Computed values

Mg7S2Se3Te2 (R3m) / r2SCAN meta-GGA / lowest optical phonon frequency at Γ (imaginary shown as negative) 24.84 cm-1